crystal  symmetry  case  method  remark  result
ordered Mo1.5W0.5S3  #6  -  GFN1-xTB (tight binding)  doubtful: it relaxed to a cell whose proportions differ from the given one's by over 8%  D(E) averaged from about 0.4 eV below to about 0.4 eV above EF 0.455 states/eV per atom; mixing enthalpy with respect to P21/m Mo2S3 and P21/m W2S3 -30.10 meV atom⁻¹
ordered Ta0.5Nb2.5Ir  #115  niobium-site hafnium (HfNb) (site 2 of 2), 1-in-20 replacement  DFT-PBEsol  -  D(E) averaged from about 0.4 eV below to about 0.4 eV above EF 0.711 states/eV per atom
Mg5Au3  #140  -  r²SCAN-L  -  D(E) averaged from about 0.4 eV below to about 0.4 eV above EF 0.273 states/eV per atom
HfRh4Zn2Al  #123  rhodium-site silver (AgRh), 1-in-16 replacement  r²SCAN+SOC  -  D(E) averaged from about 0.4 eV below to about 0.4 eV above EF 0.200 states/eV per atom
L10 NiFe  -  nickel-site vanadium, dopant: V, 12.5%  DFT-r2SCAN  doubtful  D(E) averaged from about 0.4 eV below to about 0.4 eV above EF 0.677 states/eV per atom; spin polarization near the Fermi level -60.10 %; total spin moment per cell 24.22 Bohr magnetons; maximum local spin moment 2.863 Bohr magnetons
BaCoGa4  Pmma  Ni substituting for Co, 1 in 4  DFT-HSE06  -  D(E) averaged from about 0.4 eV below to about 0.4 eV above EF 0.314 states/eV per atom
MoVSe4  #51  -  HSE06+D3(BJ)  -  D(E) averaged from about 0.4 eV below to about 0.4 eV above EF 0.337 states/eV per atom
SrMgNiGa  #160  neutral nickel on the magnesium site (NiMg), 32 atoms per supercell  DFT-PBEsol  -  D(E) averaged from about 0.4 eV below to about 0.4 eV above EF 0.666 states/eV per atom